DFT results

1. β-Si<sub>3</sub>N<sub>4</sub>, Fe<sub>i</sub> center, in its lowest form at each charge: hybrid DFT (HSE06) (remark: the supercell may bias an open shell's anisotropy; not checked against measurements) strain derivative of the formation energy in charge state 0 under tensile biaxial strain in the (001) plane 36 meV/%, strain coefficient of the formation energy for uniaxial stress along [100], tension positive, charge state q = 0 10 meV/%
2. fluorite CaF<sub>2</sub>, Na<sub>Ca</sub>-v<sub>F</sub> pair, in its lowest form at each charge: hybrid DFT (HSE06) (remark: the supercell may bias an open shell's anisotropy; not checked against measurements) gradient of formation energy against tensile biaxial strain, (001) plane, charge -1, p-type limit (E<sub>F</sub> at VBM) -46 meV/%, rate of change of the formation energy with uniaxial-stress tensile strain along [110], q = -1, Fermi energy at the valence band edge, lowest value over orientations -13 meV/%, formation energy change per unit tensile strain under [110] uniaxial stress, highest value over orientations, q = -1, E<sub>F</sub> at the valence band maximum -11 meV/%
3. bixbyite In2O3 in Ia-3, Ga on In's site next to Mo on In's site, in its lowest form at each charge: DFT (r2SCAN) (remark: the supercell may bias an open shell's anisotropy; not checked against measurements) lowest (most negative or least positive) strain derivative of the formation energy among defect orientations, (001) biaxial tension, charge state +2, Fermi level at the valence band maximum 90 meV/%, biaxial strain coefficient of the defect formation energy ((001) plane, tensile positive), highest value over all orientations, charge state +2, Fermi energy at the valence-band edge 128 meV/%, rate of change of the formation energy with uniaxial-stress tensile strain along [110], q = +2, Fermi energy at the valence band edge, lowest value over orientations 12 meV/%, formation energy change per unit tensile strain under [110] uniaxial stress, highest value over orientations, q = +2, E<sub>F</sub> at the valence band maximum 56 meV/%
4. alpha-Al<sub>2</sub>O<sub>3</sub> in R-3c, C<sub>O</sub>-Zr<sub>Al</sub> pair, in its lowest form at each charge: DFT (r2SCAN) (remark: the supercell may bias an open shell's anisotropy; not checked against measurements) strain derivative of the formation energy in charge state 0 under tensile biaxial strain in the (001) plane -431 meV/%, dE_f/dε for uniaxial stress ∥ [100] (ε > 0 in tension, q = 0, min. over orientations) -163 meV/%, rate of change of the formation energy with uniaxial-stress tensile strain along [100], q = 0, highest value over orientations -141 meV/%
5. rock-salt MgO, Li<sub>Mg</sub>-N<sub>O</sub> pair, in its lowest form at each charge: DFT (r2SCAN) (remark: the supercell may bias an open shell's anisotropy; not checked against measurements) lower bound over defect orientations of the formation energy change per unit tensile biaxial strain in the (001) plane, defect charge 0 -44 meV/%, biaxial strain coefficient of the defect formation energy ((001) plane, tensile positive), highest value over all orientations, charge state 0 -29 meV/%, dE_f/dε for uniaxial stress ∥ [110] (ε > 0 in tension, q = 0, min. over orientations) -56 meV/%, rate of change of the formation energy with uniaxial-stress tensile strain along [110], q = 0, highest value over orientations 14 meV/%
6. α-quartz SiO<sub>2</sub> in P3<sub>2</sub>21, B<sub>Si</sub>-Li<sub>i</sub> pair, in its lowest form at each charge: DD-r²SCAN (remark: the supercell may bias an open shell's anisotropy; not checked against measurements) gradient of formation energy against tensile biaxial strain, (001) plane, charge +1, p-type limit (E<sub>F</sub> at VBM) -5 meV/%, rate of change of the formation energy with uniaxial-stress tensile strain along [100], q = +1, Fermi energy at the valence band edge, lowest value over orientations -38 meV/%, formation energy change per unit tensile strain under [100] uniaxial stress, highest value over orientations, q = +1, E<sub>F</sub> at the valence band maximum 30 meV/%
7. rutile SnO2 in P42/mnm, Zn on Sn's site next to interstitial H, in its lowest form at each charge: hybrid DFT (HSE06) (remark: the supercell may bias an open shell's anisotropy; not checked against measurements) strain derivative of the formation energy in charge state 0 under tensile biaxial strain in the (001) plane -95 meV/%, dE_f/dε for uniaxial stress ∥ [100] (ε > 0 in tension, q = 0, min. over orientations) -24 meV/%, rate of change of the formation energy with uniaxial-stress tensile strain along [100], q = 0, highest value over orientations -15 meV/%
8. Cu2O in Pn-3m, Na on Cu's site next to interstitial H, in its lowest form at each charge: DFT (r2SCAN) (remark: the supercell may bias an open shell's anisotropy; not checked against measurements) lower bound over defect orientations of the formation energy change per unit tensile biaxial strain in the (001) plane, defect charge 0 -32 meV/%, biaxial strain coefficient of the defect formation energy ((001) plane, tensile positive), highest value over all orientations, charge state 0 9 meV/%, dE_f/dε for uniaxial stress ∥ [110] (ε > 0 in tension, q = 0, min. over orientations) -14 meV/%, rate of change of the formation energy with uniaxial-stress tensile strain along [110], q = 0, highest value over orientations 16 meV/%
9. monoclinic ZrO2 in P21/c, F on O's site next to Ti on Zr's site, in its lowest form at each charge: DD-r²SCAN (remark: the supercell may bias an open shell's anisotropy; not checked against measurements) gradient of formation energy against tensile biaxial strain, (001) plane, charge -1, p-type limit (E<sub>F</sub> at VBM) -55 meV/%, linear coefficient of E<sub>f</sub>(ε) for uniaxial stress in the [100] direction, ε > 0 in tension, charge state -1, ε<sub>F</sub> at the VBM -55 meV/%
10. monoclinic HfO<sub>2</sub> in P2<sub>1</sub>/c, S<sub>O</sub>-Zr<sub>Hf</sub> pair, in its lowest form at each charge: DD-r²SCAN (remark: the supercell may bias an open shell's anisotropy; not checked against measurements) gradient of formation energy against tensile biaxial strain, (001) plane, charge -1, p-type limit (E<sub>F</sub> at VBM) -333 meV/%, linear coefficient of E<sub>f</sub>(ε) for uniaxial stress in the [100] direction, ε > 0 in tension, charge state -1, ε<sub>F</sub> at the VBM -73 meV/%